Calculated properties

## HF + chlorinated monoclinic HfO$_{2}$(-111) system with 2.3 terminal and 6.9 bridging Cl per nm², molecular adsorption, coverage 0.76 nm⁻²
r²SCAN+rVV10 results
remark: at best metastable, as a reacted form is lower in r2SCAN+rVV10
surface deformation energy: 0.05 eV
ΔE$_{def}$ of the adsorbate: 0.01 eV
interaction energy of the strained adsorbate and surface in the distortion/interaction analysis: -0.44 eV
E$_{ads}$,nl (nonlocal dispersion part of the adsorption energy): -0.09 eV
zero-point vibrational energy difference upon adsorption: 0.06 eV
largest harmonic wavenumber of the adsorbed species: 3601 1/cm

## Si(100)-(2×1) surface with every surface dimer terminated by one F per atom, etch step (*Ge)2SiF2 + HF(g) → (*Ge)SiF3 + *GeH (HF breaking the Si-Ge back bond; once the site has reacted with 1 F2; Ge in place of three of the site's Si neighbours), simulation cell with a 1.18 nm² cross-section parallel to the surface
transition-state theory on RPBE//r²SCAN+rVV10 results
remark: r2SCAN+rVV10 missed its lab check on barriers
log10(rate/s⁻¹) per free site, from the gas at 1 Torr and 25 °C: -18.6
log10(rate/s⁻¹) per free site, from the gas at 1 Torr and 250 °C: -9.6
log10(rate/s⁻¹) per free site, from the gas at 1 Torr and 600 °C: -4.8

## Ge_2Si≡Ge• near SiO$_{2}$ on relaxed Si$_{0.25}$Ge$_{0.75}$(001), 0.5 Å into the Si0.25Ge0.75 from interface 2, total charge 0, reaction: Ge• + H2 → Ge-H + H
LC-ωPBE results
remark: one path at one site in one model; the released atom ends up bonded, not free; the same calculation in HSE06 missed its lab check
relative energy of the initial state (zero: separated neutral dangling bond and H$_{2}$ gas molecule): 0.02 eV
energy of the separated products relative to the separated reactants: 1.19 eV

## HfO$_{2}$:Y (Pca2₁, 6.25% cation-site substitution, 1.56% of O sites vacant for charge balance), (001) film, -2% biaxial strain, one Hf$_{30}$Y$_{2}$O$_{63}$ SQS
r²SCAN+rVV10 results
crystal density: 10.413 g/cc
effective frequency of the polar lattice vibrations: 323 1/cm

## second transition state in the aqueous cleavage of the Si-O bond of SiF3-OSi(NH2)3 (a cluster model of silicon oxynitride) by acid hydrolysis with H3O⁺, 3 further explicit waters, etchant at 1 mol/L, associative path; at this point: H transfer
B3LYP-D4/C-PCM results
Si(central)–O(leaving) bond length: 1.654 Å
magnitude of the unstable-mode frequency: 459 1/cm

## 4H-silicon carbide, C monovacancy adjacent to Cl at the C position, 4H polytype, charge +2, spin 1/2, on the quasi-cubic site of C and the quasi-cubic site of C, about C1 symmetry, nucleus: Cl with 3 Si at 2.23 to 2.29 Å, part of the defect, 3.59 Å from the atom with the most spin
HSE06 results
remark: the isotropic part lacks core polarization; in a test radical the isotropic part was over 25% off the all-electron value
³⁵Cl isotropic hyperfine coupling constant: -7.78 MHz
axial part b of the chlorine-35 hyperfine interaction (where A∥ = a + 2b): -0.47 MHz

## N dopant at the O site of amorphous In-Ga-O with cation ratio In:Ga = 2:1, O site originally coordinated by Ga (1.81 Å) and two In (2.14 and 2.28 Å)
r2SCAN results
remark: a learned potential made the glass; not checked against measurements, and a related check on crystals missed; a single hole may be bound too weakly; one site in one model
effective U of the defect: 0.90 eV

## hydroxylated anatase TiO2(001), with 4.7 terminal OH per nm², reaction (O)2TiCl2* + H2O → (O)2TiCl(OH)* + HCl (co-reactant's ligand exchange; following O-H* + TiCl4 → O-TiCl3* + HCl and then O-H* + O-TiCl3* → (O)2TiCl2* + HCl; the grafted Ti is bonded to two O of the surface), 1.28 nm² cell
r²SCAN+rVV10 results
Bader charge on the reacting Ti atom in the transition state: 2.24 e
Bader charge on the reacting Cl atom in the transition state: -0.67 e
Bader charge on the reacting O atom in the transition state: -1.23 e
Bader charge on the reacting H atom in the transition state: 0.59 e